Calculated properties

HfCp(NMe2)3 adsorbed on bare amorphous InGaZnO4, coverage 0.86 per nm², intact by HSE06-D3//r2SCAN+rVV10 (remark: not checked against measurements; one small patch, and a learned potential made the glass) => ΔE_ads (negative means binding) -3.53 eV
SiCl4 on the clean SrO-terminated tetragonal SrTiO3(001) surface, not dissociated, surface concentration 0.83E14 cm-2 by r2SCAN+rVV10 (remark: not checked against measurements; the real surface's reconstruction is left out; a bond of the surface opens) => ΔE_ads (negative means binding) -3.31 eV
MgCp2 adsorbed on bare TiN(100), not dissociated, surface concentration 0.86E14 cm-2 by rev-vdW-DF2 (remark: the same calculation in r2SCAN+rVV10 missed its lab check; the program warned about an electronic state) => ΔE_ads (negative means binding) -0.68 eV
SiH3Cl adsorbed on bare CoSi2(111), ending in a Si-Co-Si trilayer, coverage 0.91 per nm², intact by vdW-DF2 (remark: not checked against measurements; at best metastable, as a reacted form is lower in r2SCAN+rVV10) => ΔE_ads (negative means binding) -0.27 eV
Ta(NtBu)(NEt2)3 adsorbed on β-Si3N4(0001) with 6.0 NH2 and 6.0 NH per nm², coverage 0.67 per nm², intact by rev-vdW-DF2//r2SCAN+rVV10 (remark: not checked against measurements) => ΔE_ads (negative means binding) -0.81 eV
HfCp(NMe2)3 adsorbed on amorphous SiO2 with 4.1 OH per nm², not dissociated, surface concentration 0.69E14 cm-2 by rev-vdW-DF2//r2SCAN+rVV10 (remark: the same calculation in r2SCAN+rVV10 missed its lab check; one small patch, and a learned potential made the glass; the surface is metastable, as it has a lower form; at best metastable, as a reacted form is lower in r2SCAN+rVV10) => ΔE_ads (negative means binding) -1.16 eV
hexamethyldisiloxane adsorbed on hydroxylated α-Al2O3(0001), with 15.3 bridging OH per nm², coverage 0.73 per nm², intact by RPBE-D3//r2SCAN+rVV10 (remark: not checked against measurements) => ΔE_ads (negative means binding) -0.89 eV
O2 adsorbed on fluorinated monoclinic HfO2(-111), with 18.3 F per nm², coverage 0.76 per nm², intact by ωB97M-V//r2SCAN+rVV10 (remark: not checked against measurements; the surface is metastable, as it has a lower form) => ΔE_ads (negative means binding) -0.17 eV
C2H4 on 1 ML CH3-capped Si(111) (one CH3 atop each top Si), not dissociated, surface concentration 0.87E14 cm-2 by r2SCAN+rVV10 (remark: not checked against measurements; at best metastable, as a reacted form is lower in r2SCAN+rVV10) => ΔE_ads (negative means binding) -0.16 eV
H2 on the 2×1 reconstructed Ge(100) surface terminated by one Cl per dimer atom, not dissociated, surface concentration 0.78E14 cm-2 by RPBE-D3//r2SCAN+rVV10 (remark: not checked against measurements) => ΔE_ads (negative means binding) -0.05 eV
atomic Cl adsorbed on hydroxylated β-Ga2O3(010), with 5.8 terminal OH and 5.8 bridging OH per nm², surface concentration 0.73E14 cm-2 by rev-vdW-DF2//r2SCAN+rVV10 (remark: not checked against measurements) => ΔE_ads (negative means binding) -0.99 eV, adsorption energy per half Cl2 molecule consumed, free Cl2 as reference 0.43 eV
Rh(acac)(cod) adsorbed on Rh(111) precovered with 2.5 CH3 per nm², 1.57 nm² cell, acac: acetylacetonate, cod: 1,5-cyclooctadiene by rev-vdW-DF2 (remark: this method missed its lab check on clean surfaces; the layer rearranges into a higher form than its reference, and a lower one may exist; the search may have missed a lower arrangement of the layer) => binding energy to the surface (negative if bound) -2.51 eV, shift in adsorption energy vs. the clean surface (positive if weaker) 0.17 eV
SiMe2(NMe2)2 adsorbed on bare Mo(110), not dissociated, surface concentration 0.89E14 cm-2 by r2SCAN+rVV10 (remark: this method missed its lab check; at best metastable, as a reacted form is lower in r2SCAN+rVV10) => ΔE_ads (negative means binding) -1.81 eV
SiCl4 adsorbed on bare GaSb(110), coverage 0.63 per nm², intact by ωB97M-V//r2SCAN+rVV10 (remark: the same calculation in r2SCAN+rVV10 missed its lab check) => ΔE_ads (negative means binding) -0.56 eV
CO adsorbate on the Al/Ni-terminated NiAl(110) facet by rev-vdW-DF2 (remark: this method missed its lab check) => binding energy to the surface (negative if bound) -1.29 eV, formation energy relative to CH4(g), H2O(g) and H2(g) 1.47 eV
Zr(NEtMe)4 adsorbed on bare AlN(10-10), coverage 0.59 per nm², intact by rev-vdW-DF2//r2SCAN+rVV10 (remark: not checked against measurements; partly dissociated, with a bond stretched by over 18%) => ΔE_ads (negative means binding) -5.24 eV
SiCl3CH3 adsorbed on W(110) by rev-vdW-DF2 (remark: this method missed its lab check) => binding energy to the surface (negative if bound) -0.64 eV, formation energy referenced to gas-phase CH4, SiH4, HCl and H2 -3.02 eV
SO2 on the Ru(0001) surface covered by one monolayer of H occupying fcc threefold hollows, not dissociated, surface concentration 0.99E14 cm-2 by r2SCAN+rVV10 (remark: not checked against measurements; a bond of the surface opens) => ΔE_ads (negative means binding) -0.84 eV
SiMe2(NMe2)2 adsorbed on fluorinated monoclinic ZrO2(-111), with 18.0 F per nm², not dissociated, surface concentration 0.75E14 cm-2 by rev-vdW-DF2//r2SCAN+rVV10 (remark: not checked against measurements; the surface is metastable, as it has a lower form; a bond of the surface opens) => ΔE_ads (negative means binding) -1.82 eV
CoCp(CO)2 adsorbed on Si0.5Ge0.5(100)-(2×1), with one H on each dimer atom, coverage 0.82 per nm², intact by rev-vdW-DF2//r2SCAN+rVV10 (remark: not checked against measurements; one random arrangement of the alloy) => ΔE_ads (negative means binding) -0.39 eV
SiH4 adsorbed on fluorinated rutile GeO2(110) with 5.6 terminal and 5.6 bridging F per nm², not dissociated, surface concentration 0.93E14 cm-2 by RPBE-D3//r2SCAN+rVV10 (remark: not checked against measurements; depends on the slab's thickness) => ΔE_ads (negative means binding) -0.17 eV
AlMe2Cl adsorbed on fluorinated hexagonal La2O3(0001), with 15.0 F per nm², coverage 0.83 per nm², intact by RPBE-D3//r2SCAN+rVV10 (remark: not checked against measurements; one of several forms of this termination; counts from the monomer, though the vapour can be largely dimers; the surface is metastable, as it has a lower form) => ΔE_ads (negative means binding) -1.30 eV
SiMe3F adsorbed on a free monolayer of MoS2, not dissociated, surface concentration 0.72E14 cm-2 by RPBE-D3//r2SCAN+rVV10 (remark: not checked against measurements) => ΔE_ads (negative means binding) -0.37 eV
TiCl4 on the bare Cu2O(111) surface, not dissociated, surface concentration 0.81E14 cm-2 by RPA@PBEsol//r2SCAN+rVV10 (remark: not checked against measurements; distant slab atoms move, so it may depend on the cell's size; the surface is metastable, as it has a lower form) => ΔE_ads (negative means binding) -2.95 eV
dmbd adsorbed on Ru/Si-terminated CsCl-type RuSi(110), dmbd: 2,3-dimethylbutadiene by rev-vdW-DF2 (remark: this method missed its lab check) => binding energy to the surface (negative if bound) -1.52 eV, E_f (vs. CH4(g), H2(g)) 4.29 eV
MoF5 adsorbed on Si-terminated tetragonal MoSi2(112) precovered with 9.7 F per nm², 1.24 nm² cell by r2SCAN+rVV10//rev-vdW-DF2 (remark: the same calculation in rev-vdW-DF2 missed its lab check on clean surfaces; the surface itself rearranges; the layer rearranges into a higher form than its reference, and a lower one may exist; an adsorbed state may be short-lived; it may split as it lands; may include a further rebuilding of the surface) => binding energy to the surface (negative if bound) -1.15 eV, shift in adsorption energy vs. the clean surface (positive if weaker) 2.26 eV
AlMe3 adsorbed on a free monolayer of h-BN, not dissociated, surface concentration 0.74E14 cm-2 by RPBE-D3//r2SCAN+rVV10 (remark: not checked against measurements; counts from the monomer, though the vapour can be largely dimers) => ΔE_ads (negative means binding) -0.48 eV
atomic oxygen on the bare RuAl(110) surface, surface concentration 1.00E14 cm-2 by RPBE (remark: the same calculation in r2SCAN+rVV10 missed its lab check) => ΔE_ads (negative means binding) -5.63 eV, adsorption energy per half O2 molecule consumed, free O2 as reference -2.73 eV
AlH3(NEtMe2) adsorbed on bare Cu(111), not dissociated, surface concentration 1.14E14 cm-2 by r2SCAN+rVV10 (remark: this method missed its lab check; at best metastable, as a reacted form is lower in r2SCAN+rVV10) => ΔE_ads (negative means binding) -2.00 eV
octafluorocyclobutane adsorbed on a free monolayer of WSe2, not dissociated, surface concentration 0.66E14 cm-2 by ωB97M-V//r2SCAN+rVV10 (remark: not checked against measurements) => ΔE_ads (negative means binding) -0.38 eV
SiH3N(C(CH3)(NCH3))(CH3)/Si-terminated NiSi2(111) by r2SCAN+rVV10//rev-vdW-DF2 (remark: the same calculation in rev-vdW-DF2 missed its lab check) => binding energy to the surface (negative if bound) -1.21 eV, formation energy referenced to gas-phase CH4, NH3, SiH4 and H2 3.67 eV
BuNH2 adsorbed on amorphous Si2N2O with 1.7 NH2, 3.4 OH and 3.4 NH per nm², not dissociated, surface concentration 0.85E14 cm-2 by RPBE-D3//r2SCAN+rVV10 (remark: not checked against measurements; one small patch, and a learned potential made the glass; the surface is metastable, as it has a lower form) => ΔE_ads (negative means binding) -0.90 eV